Within r2SCAN, ScNi3 (space group P63/mmc) is found to have a ΔH_f of -0.35 eV/atom.
NaCaAlH2F4 (space group P321) was studied in r2SCAN+rVV10, where its ΔH_f equals -2.69 eV/atom.